First-principles data

| formula | case | theory | remark | ⟨σ_ion v⟩ for Maxwellian electrons at kT_e = 2 eV [m³/s] | ⟨σ_ion v⟩ for Maxwellian electrons at kT_e = 3 eV [m³/s] | ⟨σ_ion v⟩ for Maxwellian electrons at kT_e = 5 eV [m³/s] | ⟨σ_ion v⟩ for Maxwellian electrons at kT_e = 10 eV [m³/s] |
|---|---|---|---|---|---|---|---|
| gaseous Fe(CO)4(PF3) | name: tetracarbonyl(trifluorophosphine)iron | binary-encounter-Bethe (BEB) theory on G0W0 levels//ωB97X-D3(BJ) | not checked against measurements | 3.7e-16 | 2.7e-15 | 1.8e-14 | 1.1e-13 |